Crystal, Space group, System, Theory, Remark, ⁶⁹Ga nuclear quadrupole coupling eQV_zz/h [MHz], Spin density integrated over the atom's Voronoi cell [electrons]
wurtzite gallium mononitride, -, "(V_Ga + Mn_Ga) complex, charge +1, spin 2, about C1 symmetry, nucleus: Ga with 4 N at 1.93 to 1.96 Å, 6.11 Å from the atom with the most spin", PBEsol on HSE06 geometries, a state with opposed spins is lower; the ground state is unsure, 10.3, -0.001
β-gallium sesquioxide, C2/m, "(V_O + S_O) complex, charge +1, spin 1/2, on the O site with 3 Ga at a mean 1.91 Å and the O site with 3 Ga at a mean 1.91 Å, about C1 symmetry, nucleus: Ga with 5 O at 1.90 to 2.05 Å, 3.43 Å from the atom with the most spin", DD-PBE0 on HSE06 geometries, this charge is never the stable one, 27.8, 0.106